First-principles data

Compound, Case, Theory, Remark, Zr 3d5/2 relative binding energy (substrate line set to zero) [eV]
pristine monoclinic ZrO2(-111), "surface Zr atom (bonded to 6 O, and to N of the adsorbate; 1.3 Å below the adsorbate-free surface's top heavy atom) beside intact adsorbed SiH2(NEt2)2, surface coverage 0.75 nm⁻²", PBEsol ΔSCF on r²SCAN+rVV10 geometries, "its lab check passed, but had no case like this; less sure for a transition metal in a compound", 0.12